Simulation summary

HfO2 (space group Pca21), F on O's site next to Y on Hf's site, charge +1, spin 1/2, on the O site with 3 Hf at a mean 2.10 Å, about C1 symmetry, nucleus: Hf with 7 O at 2.03 to 2.28 Å, 4.54 Å from the atom with the most spin | PBEsol on HSE06 geometries (remark: the electron may be partly the host's own; the isotropic part lacks core polarization) | A_iso(¹⁷⁷Hf) 1.36 MHz | ¹⁷⁷Hf anisotropic hyperfine parameter b (A∥ = a + 2b) 1.96 MHz